Computed values

1. cubic diamond (carbon), O_C, charge -1, 1 unpaired electron, no free-carrier scattering, 1e20 defects/cm³: PBEsol (partly with r2SCAN force constants) + T-matrix and Boltzmann transport (remark: the same calculation in r2SCAN missed its lab check on dopants that give free carriers; leaves out scattering by the defect's spin or reorientation; rough, as its spin state depends on the k-points) mean inverse phonon lifetime at 4 THz from defect-induced force-constant changes alone 0.57 ns⁻¹, mean inverse phonon lifetime at 6 THz from defect-induced force-constant changes alone 3.8 ns⁻¹, mean inverse phonon lifetime at 8 THz from defect-induced force-constant changes alone 23 ns⁻¹, mean inverse phonon lifetime at 12 THz from defect-induced force-constant changes alone 180 ns⁻¹, mean inverse phonon lifetime at 16 THz from defect-induced force-constant changes alone 140 ns⁻¹, mean inverse phonon lifetime at 24 THz from defect-induced force-constant changes alone 110 ns⁻¹
2. β-gallium oxide, As_Ga, octahedral Ga site, neutral, 1e20 defects/cm³: r2SCAN + T-matrix and Boltzmann transport (remark: this method missed its lab check; the longest shear waves are probably too slow) mean inverse phonon lifetime at 1 THz from defect-induced force-constant changes alone 0.14 ns⁻¹
3. zinc-blende GaP (F-43m), La on Ga's site, neutral, 1e20 defects/cm³: r2SCAN + T-matrix and Boltzmann transport (remark: this method missed its lab check; rough, as an atom is too loosely held to be harmonic) mean inverse phonon lifetime at 0.5 THz from defect-induced force-constant changes alone 0.26 ns⁻¹, mean inverse phonon lifetime at 1 THz from defect-induced force-constant changes alone 14 ns⁻¹, mean inverse phonon lifetime at 1.5 THz from defect-induced force-constant changes alone 160 ns⁻¹, mean inverse phonon lifetime at 2 THz from defect-induced force-constant changes alone 39 ns⁻¹, mean inverse phonon lifetime at 3 THz from defect-induced force-constant changes alone 79 ns⁻¹
4. periclase (magnesium oxide), Ge_Mg, neutral, 1e20 defects/cm³: r2SCAN + T-matrix and Boltzmann transport (remark: this method missed its lab check) mean inverse phonon lifetime at 2 THz from defect-induced force-constant changes alone 0.12 ns⁻¹, mean inverse phonon lifetime at 3 THz from defect-induced force-constant changes alone 0.74 ns⁻¹, mean inverse phonon lifetime at 4 THz from defect-induced force-constant changes alone 3.2 ns⁻¹, mean inverse phonon lifetime at 6 THz from defect-induced force-constant changes alone 82 ns⁻¹, mean inverse phonon lifetime at 8 THz from defect-induced force-constant changes alone 100 ns⁻¹, mean inverse phonon lifetime at 12 THz from defect-induced force-constant changes alone 130 ns⁻¹
5. 4H-SiC (P63mc), Rh on C's site, 4H polytype, quasi-cubic (k) C site, charge +1, no free-carrier scattering, 1e20 defects/cm³: r2SCAN + T-matrix and Boltzmann transport (remark: this method missed its lab check on dopants that give free carriers; the defect's scattering is probably a little low) mean inverse phonon lifetime at 2 THz from defect-induced force-constant changes alone 0.41 ns⁻¹, mean inverse phonon lifetime at 3 THz from defect-induced force-constant changes alone 33 ns⁻¹, mean inverse phonon lifetime at 4 THz from defect-induced force-constant changes alone 20 ns⁻¹, mean inverse phonon lifetime at 6 THz from defect-induced force-constant changes alone 30 ns⁻¹, mean inverse phonon lifetime at 8 THz from defect-induced force-constant changes alone 150 ns⁻¹, mean inverse phonon lifetime at 12 THz from defect-induced force-constant changes alone 130 ns⁻¹
6. wurtzite aluminum nitride, Ni_i, charge +2, 2 unpaired electrons, no free-carrier scattering, 1e20 defects/cm³: PBEsol (partly with r2SCAN force constants) + T-matrix and Boltzmann transport (remark: the same calculation in r2SCAN missed its lab check on dopants that give free carriers; the defect's scattering is probably a little low; leaves out scattering by the defect's spin or reorientation) mean inverse phonon lifetime at 2 THz from defect-induced force-constant changes alone 0.15 ns⁻¹, mean inverse phonon lifetime at 3 THz from defect-induced force-constant changes alone 0.90 ns⁻¹, mean inverse phonon lifetime at 4 THz from defect-induced force-constant changes alone 3.2 ns⁻¹, mean inverse phonon lifetime at 6 THz from defect-induced force-constant changes alone 69 ns⁻¹, mean inverse phonon lifetime at 8 THz from defect-induced force-constant changes alone 110 ns⁻¹, mean inverse phonon lifetime at 12 THz from defect-induced force-constant changes alone 140 ns⁻¹
7. c-indium oxide, Al_In, S6-symmetric In site, charge +2, no free-carrier scattering, 1e20 defects/cm³: r2SCAN + T-matrix and Boltzmann transport (remark: this method missed its lab check on dopants that give free carriers; the defect's scattering is probably a little low) mean inverse phonon lifetime at 0.5 THz from defect-induced force-constant changes alone 0.14 ns⁻¹, mean inverse phonon lifetime at 1 THz from defect-induced force-constant changes alone 2.8 ns⁻¹, mean inverse phonon lifetime at 1.5 THz from defect-induced force-constant changes alone 23 ns⁻¹, mean inverse phonon lifetime at 2 THz from defect-induced force-constant changes alone 82 ns⁻¹, mean inverse phonon lifetime at 3 THz from defect-induced force-constant changes alone 110 ns⁻¹, mean inverse phonon lifetime at 4 THz from defect-induced force-constant changes alone 110 ns⁻¹
8. diamond cubic silicon, F_Si, charge +1, F relaxed off the site, no free-carrier scattering, 1e20 defects/cm³: HSE06 (partly with r2SCAN force constants) + T-matrix and Boltzmann transport (remark: the same calculation in r2SCAN missed its lab check on dopants that give free carriers; from a small supercell, whose images affect the defect strongly; rough, as an atom is too loosely held to be harmonic; rough, as it relaxed to another structure than r2SCAN's; that move may be an artifact of one k-point; rough, as its distortion may be an artifact of one k-point) mean inverse phonon lifetime at 1 THz from defect-induced force-constant changes alone 100 ns⁻¹, mean inverse phonon lifetime at 1.5 THz from defect-induced force-constant changes alone 60 ns⁻¹, mean inverse phonon lifetime at 2 THz from defect-induced force-constant changes alone 140 ns⁻¹, mean inverse phonon lifetime at 3 THz from defect-induced force-constant changes alone 140 ns⁻¹, mean inverse phonon lifetime at 4 THz from defect-induced force-constant changes alone 180 ns⁻¹, mean inverse phonon lifetime at 6 THz from defect-induced force-constant changes alone 170 ns⁻¹